Formula, Symmetry, Case, Method, Peak n-type ZT at 600 K with the lattice thermal conductivity scaled from 300 K
Cu₂CdSiSeS₃, Pmn2₁, temperature: 300, "derived from AMSET without the carriers' screening of phonons (r2SCAN's bands fitted to HSE06's, with spin-orbit coupling), and from the phonons' Boltzmann equation (r2SCAN)", 0.167
Cd3Se2S, Cc, -, "derived from AMSET without the carriers' screening of phonons (r2SCAN's bands fitted to HSE06's, with spin-orbit coupling), and from the phonons' Boltzmann equation (r2SCAN)", 0.081
Mg2ZnTe3, Cc, -, "derived from AMSET without the carriers' screening of phonons (r2SCAN's bands fitted to HSE06's, with spin-orbit coupling), and from the phonons' Boltzmann equation (r2SCAN)", 0.0498
wurtz-stannite Cu₂MgSiS₄, -, -, "derived from AMSET without the carriers' screening of phonons (r2SCAN's bands fitted to HSE06's, with spin-orbit coupling), and from the phonons' Boltzmann equation (r2SCAN+rVV10)", 0.16
wurtzite CdSe, -, -, "derived from AMSET without the carriers' screening of phonons (r2SCAN's bands fitted to HSE06's, with spin-orbit coupling), and from the phonons' Boltzmann equation (r2SCAN+rVV10)", 0.11
AlSiP, P3m1, temperature: 300, "derived from AMSET without the carriers' screening of phonons (r2SCAN's bands fitted to HSE06's, with spin-orbit coupling), and from the phonons' Boltzmann equation (r2SCAN)", 0.055
Rb₂CuTaTe₄, Fddd, temperature: 300, "derived from AMSET without the carriers' screening of phonons (r2SCAN's bands fitted to HSE06's, with spin-orbit coupling), and from the phonons' Boltzmann equation (r2SCAN+rVV10)", 0.53
BiScTe₃, P2/m, "temperature: 600, bands: hse06, carriers: electrons, doping: 19", "derived from AMSET without the carriers' screening of phonons (r2SCAN's bands fitted to HSE06's, with spin-orbit coupling), and from the phonons' Boltzmann equation (r2SCAN+rVV10)", 0.369